{"compound": "ZnVO3 (100)", "space_group": "#62", "system": "7.7 Å thin film", "method": "PBEsol", "workfunction [eV]": 4.38}
{"compound": "BaGeAs", "system": "slab cut parallel to the (11-20) plane, ca. 9 Å thick, outermost arsenic exchanged for phosphorus", "method": "MS1", "workfunction [eV]": 3.01}
{"compound": "LaAu3Al3", "system": "slab cut parallel to the (100) plane, ~9 Å thick, indexed on the ordered crystal's axes, outermost Al replaced by In", "method": "HSE06", "workfunction [eV]": 4.10}
{"compound": "Hf2Zr3N4 (10-11)", "space_group": "#164", "system": "10.9 Å thin film", "method": "r²SCAN+SOC", "workfunction [eV]": 3.40}
{"compound": "MgAu4CuAl2 (10-10)", "space_group": "#166", "system": "5.1 Å thin film", "method": "HSE12", "remark": "doubtful: the cells may differ in a second way, such as a distortion that only some of them made, so their differences needn't come from the stated change", "workfunction [eV]": 4.44}
{"compound": "Nb2CSb (11-20)", "space_group": "#166", "system": "11.4 Å thin film", "method": "PBEsol", "workfunction [eV]": 4.04}
{"compound": "YHfP2 (11-20)", "space_group": "#166", "system": "7.6 Å thin film", "method": "HSE06", "workfunction [eV]": 3.61}
{"compound": "Zr2ZnAl (010)", "space_group": "#38", "system": "8.4 Å thin film", "method": "BEEF-vdW", "workfunction [eV]": 3.54}
{"compound": "Ag3SF2 (010)", "space_group": "#71", "system": "9.8 Å thin film", "method": "HSE06", "workfunction [eV]": 5.61}
{"compound": "PtFeO2", "system": "(11-20) film, about 8 Å thick (on the ordered crystal's own axes), with Ni for the outermost Fe", "method": "HSE03", "remark": "doubtful: this k-mesh is coarse for a metal", "workfunction [eV]": 4.43}
{"compound": "FeCo4Al3 (110)", "space_group": "#123", "system": "10.0 Å thin film", "method": "LDA", "workfunction [eV]": 4.92}
{"compound": "NbCoNiAl", "space_group": "F-43m", "system": "(110) surface, 6.3 Å film", "method": "PBEsol", "workfunction [eV]": 4.36}
{"compound": "Sc4RuCo (100)", "space_group": "#97", "system": "12.5 Å thin film", "method": "r2SCAN", "workfunction [eV]": 2.64}
{"compound": "CaPd2Sn (10-10)", "space_group": "#194", "system": "7.9 Å thin film", "method": "vdW-DF-C09", "workfunction [eV]": 3.22}
{"compound": "WMo2Cr (110)", "space_group": "#123", "system": "8.7 Å thin film", "method": "r2SCAN", "workfunction [eV]": 4.69}
{"compound": "ScHf2Zn9", "space_group": "C2/m", "system": "(100) surface, 8.4 Å film", "method": "r²SCAN+SOC", "workfunction [eV]": 4.11}
{"compound": "TaW2Mo", "space_group": "Imm2", "system": "(010) surface, 9.0 Å film", "method": "r²SCAN+SOC", "workfunction [eV]": 4.76}
{"compound": "In2AlN2P (010)", "space_group": "#44", "system": "5.0 Å thin film", "method": "HSE06", "remark": "doubtful", "workfunction [eV]": 3.98}
{"compound": "Zr3NiCu2Al3 (10-10)", "space_group": "#189", "system": "11.2 Å thin film", "method": "BEEF-vdW", "workfunction [eV]": 3.58}
{"compound": "LuIrSn (10-10)", "space_group": "#189", "system": "19.3 Å thin film", "method": "BEEF-vdW", "workfunction [eV]": 3.95}
{"compound": "CaNbRh2", "space_group": "P4/mmm", "system": "(110) surface, 8.9 Å film", "method": "rev-vdW-DF2", "workfunction [eV]": 3.75}
{"compound": "Y3CoTe (010)", "space_group": "#11", "system": "9.7 Å thin film", "method": "vdW-DF-cx", "workfunction [eV]": 2.49}
{"compound": "TaIrZn2 (110)", "space_group": "#216", "system": "13.1 Å thin film", "method": "MGGAC", "remark": "doubtful: the cells may differ in a second way, such as a distortion that only some of them made, so their differences needn't come from the stated change", "workfunction [eV]": 4.80}
{"compound": "CaRh2Ge2 (100)", "space_group": "#129", "system": "6.3 Å thin film", "method": "HSE06", "workfunction [eV]": 3.85}
{"compound": "NbV4Fe5 (110)", "space_group": "#123", "system": "7.9 Å thin film", "method": "r2SCAN", "remark": "doubtful", "workfunction [eV]": 4.47}
{"compound": "Hf2Ta2CN3 (11-20)", "space_group": "#164", "system": "4.6 Å thin film", "method": "HSE06", "workfunction [eV]": 3.95}
{"compound": "La3Al2Sn2 (010)", "space_group": "#71", "system": "11.4 Å thin film", "method": "r2SCAN", "workfunction [eV]": 3.49}
{"compound": "CaIr2SiGe (100)", "space_group": "#129", "system": "8.3 Å thin film", "method": "HSE06", "workfunction [eV]": 4.16}
{"compound": "ordered In0.75Ga0.25Te0.125Se0.875", "system": "neutral antisite Ga on the Se sublattice (site 4 of 7) in a sheet, 32-atom simulation cell", "method": "PBEsol", "remark": "doubtful", "workfunction [eV]": 4.80}
{"compound": "ordered Ta0.5Nb1.5CN (11-20)", "space_group": "#187", "system": "7.5 Å thin film", "method": "r2SCAN", "workfunction [eV]": 4.12}
{"compound": "Hf2WSi2 (100)", "space_group": "#127", "system": "13.2 Å thin film", "method": "PBEsol", "workfunction [eV]": 4.16}
{"compound": "Nb5Cr (010)", "space_group": "#65", "system": "13.4 Å thin film", "method": "r²SCAN+rVV10", "workfunction [eV]": 4.65}